Simulation summary

According to TM, HfTa2Pt2S10 (space group C2/m) (-1.5% biaxial strain in the (100) plane) has a calculated energy band gap of 0.0 eV. At the DFT (r2SCAN) level, AgCuFe2O4 (space group P-6m2) (remark: doubtful: it relaxed to a cell whose proportions differ from the given one's by over 8%) shows a bulk modulus K of 155 GPa. At the DFT (LDA) level, ZrHfCSe (space group P6₃mc) (at the lattice parameters of HfZrCS) shows an average DOS within approximately ±0.2 eV of the Fermi level of 0.176 states/eV per atom. At the hybrid DFT (HSE06) level, Mo₃STe₅ (space group P3m1) shows an average DOS within approximately ±0.2 eV of the Fermi level of 0.260 states/eV per atom. At the WC level, Cu₂B₂STeSe₂ (space group C2) (remark: doubtful: it includes the strain energy of another functional's geometry) shows a ΔEf of -0.1 eV per atom. According to r²SCAN+rVV10, intermetallic Ti₄V (space group I4/m) has a ΔEf of 0.1 eV per atom. According to DD-RSH-CAM, aluminum hafnium niobium oxide (AlHfNbO₆) (space group P-31c) has a calculated energy band gap of 4.9 eV. At the DFT (PBEsol) level, Sr4Sb2O (space group I4mm) shows a Debye temperature (elastic) of 252.3 K. At the MACE-MPA-0 (machine-learned potential) level, cesium mercury titanium sulfide (Cs₂Hg₃Ti₂S₈) (space group P-1) shows a frequency of the lowest Γ-point optical mode (negative values denote imaginary frequencies) of 24.44 cm^-1. According to DFT (r2SCAN), magnesium cadmium zinc sulfide (MgCdZnS₃) (space group Imm2) has an atomic volume of 22 Å³ per atom. According to SevenNet-l3i5 (machine-learned potential), LaNi2AsN (space group Cmcm) has an atomic volume of 15 Å³ per atom. At the rVV10 level, SnCa₂GeCl₈ (space group P-1) shows a bulk modulus K of 20 GPa.